First-principles data

When rhombohedral CaIn2SnO6 (#146) is calculated with r2SCAN+D3(BJ) (remark: doubtful: it includes the strain energy of another functional's geometry), the formation energy from the elements is -2.2 eV/atom. We ran SCAN on orthorhombic Lu2S2Se (#71) (remark: doubtful: it includes the strain energy of another functional's geometry) and found that its formation energy from the elements is -2.2 eV/atom.